First-principles data

| Formula | System | Theory | Remark | Bond dissociation energy at 0 K [eV] |
|---|---|---|---|---|
| CF3 + NF2 dissociation channel of the isolated CF3NF2 molecule | parent molecule: pentafluoromethylamine | CCSD(T)//ωB97X-D3(BJ) | not checked against measurements | 2.74 |
| gas-phase dissociation BH3(OMe2) → BH2(OMe2) + H | - | CCSD(T)//ωB97X-D3(BJ) | not checked against measurements | 4.35 |